PbCdSeTe in R3m, #160, -1.6% uniaxial strain along [0001] by DFT (LDA) -> lowest zone-center optical phonon frequency (negative if imaginary) 62.22 cm^-1
ZnCl$_2$ (zinc chloride) in Pnnm, #58 by DFT-PBEsol -> lowest zone-center optical phonon frequency (negative if imaginary) 14.25 cm^-1, average high-frequency dielectric constant 4.107, static refractive index n(0) averaged over directions 2.027 [experiment: ZnCl2 (α, I-42d): refractive index 1.713 (at 589 nm, higher of two principal indices)]
Sc$_3$BBi in Pm$\bar{3}$m, #221 by PET-OMat-S (machine-learned potential) -> lowest zone-center optical phonon frequency (negative if imaginary) 104.8 cm^-1
intermetallic NbNiCo$_2$ in P4/mmm, #123 by PET-OMat-S (machine-learned potential) -> lowest zone-center optical phonon frequency (negative if imaginary) 168.4 cm^-1
KNaBiNbO$_6$ in Pmmm, #47 by DFT-PBEsol -> lowest zone-center optical phonon frequency (negative if imaginary) -206.8 cm^-1
intermetallic Fe$_2$CoPd in P4/mmm, #123, -1.5% biaxial strain in the (001) plane by DFT-PBE -> lowest zone-center optical phonon frequency (negative if imaginary) 112.7 cm^-1
SnSiGe2 in I-42d, -3% biaxial strain in the (001) plane by GFN1-xTB (tight binding) -> lowest zone-center optical phonon frequency (negative if imaginary) 33.63 cm^-1
Cu3Al in P4/mmm, -4.5% uniaxial strain along [001], other dimensions held by EAM (force field) -> lowest zone-center optical phonon frequency (negative if imaginary) 171.5 cm^-1
hcp Rh by GFN1-xTB (tight binding) -> lowest zone-center optical phonon frequency (negative if imaginary) 91.59 cm^-1
orthorhombic Ag2PbPBr in Cmmm by PET-OMAD-S (machine-learned potential) -> lowest zone-center optical phonon frequency (negative if imaginary) -163.4 cm^-1
rhombohedral KNbO$_3$ in R3m, #160, at 4 GPa by PW91 -> lowest zone-center optical phonon frequency (negative if imaginary) 186.4 cm^-1
NiTe$_2$ (nickel telluride), nanosheet by DFT-PBEsol -> lowest zone-center optical phonon frequency (negative if imaginary) 106.5 cm^-1
α-MoB2 in P6/mmm by PET-OMat-S (machine-learned potential) -> lowest zone-center optical phonon frequency (negative if imaginary) 290.8 cm^-1
CuGaS$_2$ (copper gallium sulfide) in P4/mmm, #123, +3% uniaxial strain along [001] by DFT (LDA) -> lowest zone-center optical phonon frequency (negative if imaginary) 50.44 cm^-1
intermetallic FeCoCuPb in F$\bar{4}$3m, #216 by MACE-MPA-0 (machine-learned potential) -> lowest zone-center optical phonon frequency (negative if imaginary) 94.87 cm^-1
intermetallic RuNi$_2$Cu in R3m, #160 by MACE-MPA-0 (machine-learned potential) -> lowest zone-center optical phonon frequency (negative if imaginary) 90.11 cm^-1
WC-type HfS by DFT-r2SCAN -> lowest zone-center optical phonon frequency (negative if imaginary) 301.6 cm^-1
InAlPAs in R3m by DFT-PBEsol -> lowest zone-center optical phonon frequency (negative if imaginary) 66.16 cm^-1
Ga$_2$Al$_2$PSb$_3$ in P$\bar{4}$m2, #115 by DFT-PBEsol -> lowest zone-center optical phonon frequency (negative if imaginary) 50.63 cm^-1
ScInO$_3$ (scandium indium oxide) in R$\bar{3}$c, #167 by DFT-PBE -> lowest zone-center optical phonon frequency (negative if imaginary) -143.2 cm^-1
Cd$_3$ZnS$_4$ (cadmium zinc sulfide) in P$\bar{4}$3m, #215, +0.5% biaxial strain in the (001) plane by Stillinger-Weber (force field) -> lowest zone-center optical phonon frequency (negative if imaginary) 129.7 cm^-1
Pb5Cl2Br8 in P4/n, on the lattice of Ba5Cl2Br8 by PET-MAD-S 1.6 (machine-learned potential) -> lowest zone-center optical phonon frequency (negative if imaginary) -44.11 cm^-1
ZrO$_2$ (zirconium oxide) in Pca2$_1$, #29, -1.6% uniaxial strain along [001] by DFT-PBE -> lowest zone-center optical phonon frequency (negative if imaginary) 120.1 cm^-1, average high-frequency dielectric constant 5.463, static refractive index n(0) averaged over directions 2.337 [experiment: unstrained ZrO2 (phase not stated): electronic permittivity 4.8 (refractive index squared), refractive index 2.1 (at 633 nm)]
Ta2B in P-3m1 by DFT-PBEsol -> lowest zone-center optical phonon frequency (negative if imaginary) 127.6 cm^-1